Calculated properties

Within r²SCAN, Sc$_{5}$Se$_{8}$ (C2/m, #12) is found to have an e-ph-limited resistivity at room temperature, minimised over current direction of 60.84 micro-ohm cm.
Within PBEsol, Ga$_{3}$Co$_{8}$Fe$_{4}$Ge (Pm-3m, #221) is found to have an e-ph-limited resistivity at room temperature, minimised over current direction of 6.53 micro-ohm cm, an average current spin polarisation with electron–phonon scattering alone of 71 %, a magnitude of the average transport spin polarization (electron–phonon scattering only) of 71 % and a largest phonon-limited transport spin polarisation along any direction of 71 %.
Within PBEsol, rock-salt NdSe is found to have an e-ph-limited resistivity at room temperature, minimised over current direction of 24.72 micro-ohm cm, an electrical resistivity anisotropy ratio (max/min) of 1.00, a ρ$_{ph}$(77 K) from Ziman's resistivity formula of 5.21 micro-ohm cm, a temperature coefficient of the phonon-limited resistivity at room temperature of 0.344 % per K, a Drude relaxation time at room temperature of 4.8 fs and a PBEsol plasma energy of 6.44 eV.
Within PBEsol, Ti$_{3}$O (P-31c, #163) is found to have an e-ph-limited resistivity at room temperature, minimised over current direction of 61.95 micro-ohm cm, an electrical resistivity anisotropy ratio (max/min) of 4.18, a ρ$_{ph}$(77 K) from Ziman's resistivity formula of 12.93 micro-ohm cm, a temperature coefficient of the phonon-limited resistivity at room temperature of 0.397 % per K, a Drude relaxation time at room temperature of 14.1 fs and a PBEsol plasma energy of 1.66 eV.
CuNb$_{2}$Si$_{2}$ (P4/mbm, #127) (spin-orbit: if heavy) was studied in r²SCAN, where its e-ph-limited resistivity at room temperature, minimised over current direction equals 60.72 micro-ohm cm, its electrical resistivity anisotropy ratio (max/min) equals 1.38, its electrical resistivity due to phonon scattering at 77 K in the Ziman approximation, using r2SCAN with any correction for spin-orbit interaction equals 13.09 micro-ohm cm, its temperature coefficient of the phonon-limited resistivity at room temperature (r2SCAN, with any spin-orbit correction) equals 0.361 % per K, its electron Drude lifetime τ$_{D}$ at room temperature from r2SCAN, with spin–orbit correction if any equals 4.2 fs and its r2SCAN plasma energy including any spin-orbit correction equals 3.95 eV.
Within r²SCAN, Zr5C4O (R-3m) is found to have an e-ph-limited resistivity at room temperature, minimised over current direction of 43.02 micro-ohm cm.
Nb$_{2}$ScB$_{6}$ (P6/mmm, #191) was studied in r²SCAN, where its e-ph-limited resistivity at room temperature, minimised over current direction equals 7.51 micro-ohm cm.
Ta$_{3}$HfC$_{4}$ (Pm-3m, #221) was studied in PBEsol, where its e-ph-limited resistivity at room temperature, minimised over current direction equals 14.77 micro-ohm cm, its electrical resistivity anisotropy ratio (max/min) equals 1.00, its ρ$_{ph}$(77 K) from Ziman's resistivity formula equals 2.13 micro-ohm cm, its temperature coefficient of the phonon-limited resistivity at room temperature equals 0.411 % per K, its Drude relaxation time at room temperature equals 6.2 fs and its PBEsol plasma energy equals 7.30 eV.
Within PBEsol, Al$_{3}$CuCo (P3m1, #156) is found to have an e-ph-limited resistivity at room temperature, minimised over current direction of 5.74 micro-ohm cm, an electrical resistivity anisotropy ratio (max/min) of 1.62, a ρ$_{ph}$(77 K) from Ziman's resistivity formula of 0.55 micro-ohm cm, a temperature coefficient of the phonon-limited resistivity at room temperature of 0.410 % per K, a Drude relaxation time at room temperature of 33.6 fs and a PBEsol plasma energy of 4.70 eV.
NbVGeC (P-3m1) was studied in r²SCAN, where its e-ph-limited resistivity at room temperature, minimised over current direction equals 27.25 micro-ohm cm.
Within r²SCAN, CuAsSe (Pmn2$_{1}$, #31) is found to have an e-ph-limited resistivity at room temperature, minimised over current direction of 28.95 micro-ohm cm.
Within PBEsol, rock-salt NdSb is found to have an e-ph-limited resistivity at room temperature, minimised over current direction of 21.78 micro-ohm cm, an electrical resistivity anisotropy ratio (max/min) of 1.00, a ρ$_{ph}$(77 K) from Ziman's resistivity formula of 3.81 micro-ohm cm, a temperature coefficient of the phonon-limited resistivity at room temperature of 0.353 % per K, a Drude relaxation time at room temperature of 33.3 fs and a PBEsol plasma energy of 2.60 eV.
Ta2N (P-3m1) was studied in r²SCAN, where its e-ph-limited resistivity at room temperature, minimised over current direction equals 12.83 micro-ohm cm.
Within r²SCAN, Ga$_{2}$NiSc (Cmcm, #63) is found to have an e-ph-limited resistivity at room temperature, minimised over current direction of 14.20 micro-ohm cm.
Al$_{2}$CaGe$_{2}$ (P-3m1, #164) was studied in PBEsol, where its e-ph-limited resistivity at room temperature, minimised over current direction equals 45.00 micro-ohm cm, its electrical resistivity anisotropy ratio (max/min) equals 1.94, its ρ$_{ph}$(77 K) from Ziman's resistivity formula equals 8.32 micro-ohm cm, its temperature coefficient of the phonon-limited resistivity at room temperature equals 0.369 % per K, its Drude relaxation time at room temperature equals 21.8 fs and its PBEsol plasma energy equals 2.04 eV.
Within PBEsol, Sc$_{3}$Se$_{2}$S$_{2}$ (C2/m, #12) is found to have an e-ph-limited resistivity at room temperature, minimised over current direction of 23.34 micro-ohm cm, an electrical resistivity anisotropy ratio (max/min) of 1.65, a ρ$_{ph}$(77 K) from Ziman's resistivity formula of 3.32 micro-ohm cm, a temperature coefficient of the phonon-limited resistivity at room temperature of 0.384 % per K, a Drude relaxation time at room temperature of 14.9 fs and a PBEsol plasma energy of 3.38 eV.